Calculated properties

MoY6LaSi8O28 [P1]
functional: r2SCAN
shear modulus of elasticity: 58 GPa
Young's modulus E: 149 GPa

Nd2O3 [P-3m1]
functional: r2SCAN
shear modulus of elasticity: 48 GPa
Young's modulus E: 128 GPa

Zr3Y6N8F2 [R-3m]
functional: r2SCAN+rVV10
shear modulus of elasticity: 102 GPa
Young's modulus E: 248 GPa

BiBa3O5 [Cm]
functional: r2SCAN+rVV10
shear modulus of elasticity: 30 GPa
Young's modulus E: 79 GPa

Hf2Mo3N6 [P63/mcm]
functional: r2SCAN
shear modulus of elasticity: 133 GPa
Young's modulus E: 342 GPa

Ti2CrC3 [P63/mmc]
functional: r2SCAN
shear modulus of elasticity: 197 GPa
Young's modulus E: 475 GPa

SnZr2O6 [P4_2/mnm]
functional: r2SCAN
shear modulus of elasticity: 97 GPa
Young's modulus E: 252 GPa

NaYHf8C2N8 [P2/m]
functional: PBEsol
shear modulus of elasticity: 167 GPa
Young's modulus E: 402 GPa

MnLi14N5 [Cmcm]
functional: r2SCAN
shear modulus of elasticity: 39 GPa
Young's modulus E: 96 GPa

Mo3Hg2I7Br [P-1]
functional: r2SCAN+rVV10
shear modulus of elasticity: 7 GPa
Young's modulus E: 18 GPa

Zr14CsS12 [Cmmm]
functional: r2SCAN
shear modulus of elasticity: 37 GPa
Young's modulus E: 96 GPa

Pt2PdCo [R3m]
functional: r2SCAN
shear modulus of elasticity: 85 GPa
Young's modulus E: 226 GPa

KMn2FeO6 [C2/m]
functional: r2SCAN+U
shear modulus of elasticity: 36 GPa
Young's modulus E: 92 GPa

HfPo2 [P-3m1]
functional: r2SCAN+D4
shear modulus of elasticity: 16 GPa
Young's modulus E: 38 GPa

V4Si2C [Pbam]
functional: r2SCAN
shear modulus of elasticity: 125 GPa
Young's modulus E: 312 GPa

Dy2O4 [C2/m]
functional: r2SCAN
shear modulus of elasticity: 50 GPa
Young's modulus E: 135 GPa

CuSe2O5 [C2/c]
functional: r2SCAN+U+rVV10
shear modulus of elasticity: 19 GPa
Young's modulus E: 47 GPa

WMo2Ni3Pd3 [Ama2]
functional: r2SCAN
shear modulus of elasticity: 77 GPa
Young's modulus E: 210 GPa

AlScBeZnO5 [Pc]
functional: r2SCAN
shear modulus of elasticity: 89 GPa
Young's modulus E: 232 GPa

TiP-type ZrAs [P63/mmc]
functional: r2SCAN
shear modulus of elasticity: 71 GPa
Young's modulus E: 179 GPa

SnIr2Sb [P-6m2]
functional: r2SCAN
shear modulus of elasticity: 70 GPa
Young's modulus E: 184 GPa

Ni3Ti-type Pd3Hf
functional: r2SCAN
shear modulus of elasticity: 90 GPa
Young's modulus E: 235 GPa

Al2Ru2Ca2B [I4/mmm]
functional: PBEsol
shear modulus of elasticity: 56 GPa
Young's modulus E: 137 GPa

Zn8Ti6V6N9 [P-3]
functional: r2SCAN
shear modulus of elasticity: 92 GPa
Young's modulus E: 230 GPa